With HSE06, we obtain for ordered Zr₀.₇₅Ti₀.₂₅O₂ (space group Cmmm) a computed lowest direct band-gap energy E_dir of 4.360 eV. With HSE06, we obtain for Zn substituting for Al in AlCoY₂ (space group P4/mmm) (1-in-8 replacement) a substitutional energy of 0.34 eV.